Simulation summary

At the DFT-PBEsol level, Hf$_{4}$NiSb (hafnium nickel antimonide) in P4/mcc shows an electronic density of states near the Fermi level (within about 0.4 eV) of 0.952 states/eV per atom.
At the DFT (r2SCAN) level, BiInCs₂I₆ in R3, #146 (+1.5% shear deformation between [11̄00] and [0001]) (remark: doubtful: the cells may differ in a second way, such as a distortion that only some of them made, so their differences needn't come from the stated change) shows a calculated band gap of 0.5 eV.
According to hybrid DFT (HSE06), Pb2KCuS2F2 in P-4m2 (remark: doubtful: it includes the strain energy of another functional's geometry) has a heat of formation of -1.0 eV atom⁻¹.
At the PET-MAD-S 1.6 (machine-learned potential) level, MgCd3S2Se2 in R3m (+2% biaxial strain in the (0001) plane) shows an energy difference ΔE with respect to the unstrained lattice of 6.396 meV atom⁻¹ and a mean in-plane stress σ$_{∥}$ (positive = tensile) of 2.387 GPa.
At the hybrid DFT (HSE06) level, KNaMnH6 in I-4m2 shows a magnetization M of 0.3 μB per atom.
At the DFT-PBEsol level, intermetallic Zr$_{2}$WAl in P4/mmm (using the Ti$_{2}$WAl cell parameters) shows an elastic modulus C$_{13}$ of 197.8 GPa, an elastic modulus C$_{33}$ of 308.3 GPa, an elastic modulus C$_{44}$ of 103.6 GPa, a Hill-averaged Poisson ratio of 0.344, a speed of sound (longitudinal, polycrystalline) of 5.907 km s⁻¹ and a polycrystalline shear wave velocity of 2.879 km s⁻¹.
According to HSE06+D3, C$_{7}$H$_{5}$P in Pc has a bulk modulus K of 7 GPa.
According to DFT-PBEsol, tetragonal AgGaS$_{2}$ ([100] axis strained uniaxially by +2%) has a calculated minimum direct band gap of 0.951 eV. When unstrained AgGaS2 (chalcopyrite, I-42d) is measured, the band gap is 2.64 eV.
According to DFT-PBEsol, intermetallic ZrPd$_{5}$Ga in P4/mmm ([001] axis strained uniaxially by -1%) has a cell volume per atom of 16 Å^3/atom.
According to MVS, Co$_{2}$TiSi$_{2}$ (cobalt titanium silicide) in I4/mmm (using the Co$_{2}$HfSi$_{2}$ cell parameters) has an electronic density of states near the Fermi level (within about 0.2 eV) of 0.645 states/eV per atom.
At the optPBE-vdW level, Lu$_{2}$ZnGe$_{2}$ (lutetium zinc germanide) in Immm shows a heat of formation of -0.6 eV atom⁻¹.
At the r2SCAN-L level, SnZrSe$_{2}$Te$_{2}$ in Cm (remark: doubtful: it includes the strain energy of another functional's geometry) shows a heat of formation of -0.7 eV atom⁻¹.
According to DFT-PBEsol, Ta$_{2}$WO$_{8}$ (tantalum tungsten oxide) in P1 (using the V$_{2}$WO$_{8}$ cell parameters) has a strong-absorption edge at α = 10 × 10⁴ cm⁻¹ of 3.175 eV, a reflectance R at λ = 589 nm of 19.40 %, a real part of the complex refractive index at 589 nm of 2.573, an extinction coefficient at 589 nm of 0.063, a real part of the complex refractive index at 193 nm of 1.950 and an extinction coefficient at 193 nm of 1.591.
At the DFT-PBEsol level, ordered Hf$_{0.25}$Zr$_{0.5}$Ti$_{0.25}$O$_{2}$ in C222 (+3% (010) biaxial strain, out-of-plane dimension fixed) shows a mean nearest-neighbour (NN) spacing of 2.048 Å, a d$_{min}$(O–first shell) of 2.020 Å and a maximum first-shell O–neighbour separation r$_{max}$ of 2.166 Å.
At the DFT (r2SCAN) level, In$_{2}$Al$_{4}$As$_{5}$Bi in P3m1 shows a G$_{Hill}$ of 34.45 GPa, a VRH-averaged elastic modulus E of 87.35 GPa, an elastic modulus C$_{11}$ of 112.3 GPa, an elastic modulus C$_{12}$ of 42.67 GPa and an elastic modulus C$_{13}$ of 29.84 GPa.
At the DFT-PBEsol level, Zr3CuP in Cmcm (remark: without LO-TO splitting) shows a highest phonon wavenumber at q = 0 (without LO–TO splitting) of 440 cm-1.